RuSbTe4 (P2/m) by r2SCAN+rVV10 -> ΔEf -0.2 eV/atom
SrZnTe2 (P21/c) by r²SCAN -> calculated Eg (direct) 2.08 eV